DFT results

cubic Ba$_{2}$LuPO$_{6}$ (space group Fm$\bar{3}$m), using the Ba$_{2}$LuSbO$_{6}$ cell parameters / r2SCAN / avg. NN distance r$_{NN}$: 2.107 Å / average distance from the P site to its 6 nearest neighbors: 1.823 Å
tetragonal ordered SrI$_{0.5}$Br$_{1.5}$ (space group P$\bar{4}$m2), using the Ba$_{2}$IBr$_{3}$ cell parameters / r2SCAN / avg. NN distance r$_{NN}$: 3.401 Å / average distance from the Sr site to its 8 nearest neighbors: 3.417 Å
BeS (space group P42/mnm), +4.5% biaxial strain in the (001) plane, other dimensions held / r2SCAN / avg. NN distance r$_{NN}$: 2.132 Å / minimum first-shell coordination distance d$_{min}$ of S: 2.132 Å / longest S bond length in the first coordination shell: 2.212 Å
Ruddlesden-Popper strontium orthotitanate, applied [001]–[110] shear of +0.75% / r2SCAN / avg. NN distance r$_{NN}$: 2.113 Å / minimum first-shell coordination distance d$_{min}$ of Ti: 1.947 Å / longest Ti bond length in the first coordination shell: 1.991 Å
monoclinic In$_{3}$Ga$_{2}$P$_{4}$Sb (space group Cm), applied [100]–[010] shear of +0.75% / HSE06 / avg. NN distance r$_{NN}$: 2.452 Å / minimum first-shell coordination distance d$_{min}$ of Sb: 2.612 Å / longest Sb bond length in the first coordination shell: 2.800 Å
tetragonal MgZr$_{3}$ (space group I4/mmm), (001)-plane biaxial strain: +1.5%, cell clamped out of plane / r2SCAN / avg. NN distance r$_{NN}$: 3.185 Å / minimum first-shell coordination distance d$_{min}$ of Mg: 3.185 Å / longest Mg bond length in the first coordination shell: 3.209 Å
cubic Rb$_{3}$PSe$_{4}$ (space group I$\bar{4}$3m), using the Rb$_{3}$SbSe$_{4}$ cell parameters / HSE06 / avg. NN distance r$_{NN}$: 2.679 Å / average distance from the P site to its 4 nearest neighbors: 2.220 Å
orthorhombic zinc gallate (ZnGa$_{2}$O$_{4}$) (space group Cmcm), using the ZnAl$_{2}$O$_{4}$ cell parameters / HSE06 / avg. NN distance r$_{NN}$: 1.919 Å / average distance from the Ga site to its 6 nearest neighbors: 1.943 Å